DFT results

Au2GaSn2 [Cmc21, orthorhombic], (0 1 0) facet, 6.5 Å thin film | LDA | density of states N(E) averaged over approximately EF ± 0.2 eV: 0.273 states/eV per atom
K2SCl4Br2 [I4/m, tetragonal], (1 0 1) facet, 22.7 Å thin film | LDA (remark: doubtful: it includes the strain energy of another functional's geometry) | surface formation energy: 0.10 J/m^2